{"formula": "H3O⁺-mediated Si–O bond hydrolysis in SiF3–OSi(OH)3 (SiO2 cluster model) in aqueous solution", "case": "6 added explicit waters, c(etchant) = 1 mol/L, along the associative path", "xc": "LC-ωPBE-D3(BJ)/SMD//B3LYP-D4", "remark": "this method missed its lab check; no saddle was found, so a constrained structure stands in for it; probably too high, as the hydronium must stay beside the bond", "Gibbs energy of the first transition state relative to the separated reactants (Si-O forms and H transfer, 25 °C) [kJ/mol]": 36.7}
{"formula": "the aqueous oxidation of the Si-Si bond of Si(SiH3)F2-SiH3 (a cluster model of silicon) by H2O2", "case": "2 further explicit waters, etchant at 1 mol/L, multistep oxidation", "xc": "ωB97M-V/C-PCM//B3LYP-D4", "remark": "this method missed its lab check; in ωB97M-V/SMD it lies below a neighboring minimum, so is no barrier from that side", "Gibbs energy of the first transition state relative to the separated reactants (Si-O forms and H transfer, 25 °C) [kJ/mol]": 46.9}
{"formula": "the aqueous cleavage of the Si-O bond of Si(OH)3-OH by water (helped by H2PO4⁻)", "case": "3 further explicit waters, etchant at 1 mol/L, associative path", "xc": "ωB97M-V/SMD//B3LYP-D4", "remark": "this method missed its lab check; in ωB97M-V/SMD it lies below a neighboring minimum, so is no barrier from that side", "Gibbs energy of the first transition state relative to the separated reactants (Si-O forms and H transfer, 25 °C) [kJ/mol]": 57.0}
{"formula": "the aqueous cleavage of the Si-O bond of Si(OH)3-OAl(OH)3⁻ (a cluster model of a silicate of Al) by HF with H3O⁺", "case": "3 further explicit waters, etchant at 1 mol/L, its parts already together, associative path", "xc": "r2SCAN-D4/SMD//B3LYP-D4", "remark": "this method missed its lab check; includes the metal's uptake of water; the metal may hold too few waters; forms with a further bridge, which can be much lower, were left out", "Gibbs energy of the first transition state relative to the separated reactants (Si-F forms, 25 °C) [kJ/mol]": -4.9, "Gibbs energy of the first intermediate relative to the separated reactants (adduct, 25 °C) [kJ/mol]": -12.2, "Gibbs energy of the second transition state relative to the separated reactants (2 H transfers, 25 °C) [kJ/mol]": -15.2}
{"formula": "acid-promoted Si-O bond cleavage of Si(CH2OH)(OH)2-OSiH3 by H3O⁺ in aqueous solution, a cluster model for low-k dielectrics and silane monolayers", "case": "3 added explicit waters, c(etchant) = 1 mol/L, along the associative path", "xc": "LC-ωPBE-D3(BJ)/SMD//B3LYP-D4", "remark": "this method missed its lab check; in ωB97M-V/SMD it lies below a neighboring minimum, so is no barrier from that side; probably too high, as the hydronium must stay beside the bond", "Gibbs energy of the first transition state relative to the separated reactants (Si-O forms and 2 H transfers, 25 °C) [kJ/mol]": 78.0, "Gibbs energy of the second transition state relative to the separated reactants (Si-O breaks and H transfer, 25 °C) [kJ/mol]": 76.5}
{"formula": "the aqueous cleavage of the Si-Ge bond of SiH2(GeH3)-GeH3 (a cluster model of SiGe) by HF", "case": "1 further explicit water, etchant at 1 mol/L, associative path", "xc": "r2SCAN-D4/SMD//B3LYP-D4", "remark": "this method missed its lab check; no saddle was found, so a constrained structure stands in for it; in ωB97M-V/SMD it lies below a neighboring minimum, so is no barrier from that side", "Gibbs energy of the first transition state relative to the separated reactants (Si-F forms and H transfer, 25 °C) [kJ/mol]": 124.8}
{"formula": "In–N oxidation by H2O2(aq) in InN modeled as the In(OH)2(H2O)-NH2 cluster", "case": "3 extra explicit H2O, [etchant] = 1 M, multistep oxidation pathway", "xc": "LC-ωPBE-D3(BJ)/SMD//B3LYP-D4", "remark": "this method missed its lab check; includes the metal's uptake of water; the metal may hold too few waters", "Gibbs energy of the first transition state relative to the separated reactants (In-O forms and H transfer, 25 °C) [kJ/mol]": 26.1}
{"formula": "Si–Ge oxidation by HO2⁻(aq) in SiGe modeled as the Si(OH)2F-GeH3 cluster", "case": "3 extra explicit H2O, [etchant] = 1 M, multistep oxidation pathway", "xc": "PBE0-D3(BJ)/SMD//B3LYP-D4", "remark": "this method missed its lab check; the vibrations don't confirm a saddle", "Gibbs energy of the first transition state relative to the separated reactants (Si-O forms, 25 °C) [kJ/mol]": 10.1}
{"formula": "Si-C scission of SiF3-CH2Cl by HF2⁻ in water, modelling a low-k film before or after plasma exposure", "case": "3 added explicit waters, c(etchant) = 1 mol/L, along the associative path", "xc": "PBE0-D3(BJ)/SMD//B3LYP-D4", "remark": "this method missed its lab check; no saddle was found, so a constrained structure stands in for it", "Gibbs energy of the first transition state relative to the separated reactants (Si-F forms, 25 °C) [kJ/mol]": 31.3}
{"formula": "the aqueous cleavage of the Si-O bond of SiF3-OSiH3 (a cluster model of SiO2) by HF2⁻", "case": "1 further explicit water, etchant at 1 mol/L, associative path", "xc": "ωB97M-V/C-PCM//B3LYP-D4", "remark": "this method missed its lab check; no saddle was found, so a constrained structure stands in for it; with so few waters the separated reactants lie too high, so the etchant seems too reactive", "Gibbs energy of the first transition state relative to the separated reactants (Si-F forms and H transfer, 25 °C) [kJ/mol]": 32.2}
{"formula": "the aqueous oxidation of the Ga-Sb bond of Ga(OH)2(H2O)-SbH2 (a cluster model of GaSb) by H2O2", "case": "3 further explicit waters, etchant at 1 mol/L, multistep oxidation", "xc": "PBE0-D3(BJ)/SMD//B3LYP-D4", "remark": "this method missed its lab check; includes the metal's uptake of water; the metal may hold too few waters", "Gibbs energy of the first transition state relative to the separated reactants (Ga-O forms, Ga-O breaks and 3 H transfers, 25 °C) [kJ/mol]": 38.0}
{"formula": "breaking of the Ga-N bond in a cluster model of GaN, Ga(OH)2(H2O)-NHGa(OH)2(H2O), on reaction with HF in the aqueous phase", "case": "3 additional explicit water molecules, 1 M etchant, pathway in which the metal first binds the incoming group", "xc": "ωB97M-V/SMD//B3LYP-D4", "remark": "this method missed its lab check; includes the metal's uptake of water; the metal may hold too few waters; forms with a further bridge, which can be much lower, were left out", "Gibbs energy of the first transition state relative to the separated reactants (Ga-F forms, 25 °C) [kJ/mol]": -2.2}